Calculated properties

According to DFT (r2SCAN), a neutral vacant La site in LaRuSi (P4/nmm) (La-rich conditions) has an E_f of 2.95 eV.